DFT results

Formula  Space group  Case  Functional  Remark  Result
SnAgY2  #123  neutral Sn vacancy (VSn), 32-atom cell, from the pure elements  r2SCAN+SOC  -  defect formation energy 2.35 eV
(010) Pd3HfSc2Ge3 surface  #38  17.4 Å film  r²SCAN  -  D(E) averaged from about 0.2 eV below to about 0.2 eV above EF 0.528 states/eV per atom
AlGaAs2  #164  Si substitutional on Ga (SiGa), 1 in 9  HSE06  doubtful: it includes the strain energy of another functional's geometry  substitution energy 0.54 eV
tantalum disilicide  #153  Mo substitutional on Ta (MoTa), 1 in 9  HSE06  -  substitution energy 0.22 eV
InNiPdY  -  (110) film, about 9 Å thick, with Tl for the outermost In  HISS+SOC  -  calculated energy band gap 0.00 eV
(100) GaCd2AgO4 surface  #121  12.8 Å film  LDA  -  conduction band minimum below the vacuum level 6.76 eV
AlCoY3S7  #173  neutral Y vacancy (VY), 24-atom cell  PBEsol  -  avg. 1NN radial relaxation around the defect (+ outward, − inward) 0.053 Å; maximum change in position of a host atom 0.328 Å
ZrPbK2Se4  #10  Ag substitutional on K (AgK) (site 1 of 2), 1 in 8  HSEsol  -  calculated largest gap near EF 1.019 eV; calculated HOMO-LUMO gap 1.019 eV
SnNiPdTi  #216  neutral antisite Ni on the Pd sublattice (NiPd), 32-atom cell  r²SCAN  -  avg. 1NN radial relaxation around the defect (+ outward, − inward) -0.074 Å; maximum change in position of a host atom 0.076 Å
InClBr2  P1  sheet, 2 layers  r2SCAN+rVV10  -  conduction band minimum below the vacuum level 4.16 eV
Mn2SrSb2  #164  Ge substitutional on Sb (GeSb), 1 in 12  PBEsol  -  substitution energy 0.44 eV
Nb2C  P-3m1  (10-10) surface, 13.5 Å film  LDA  -  work function φ 3.56 eV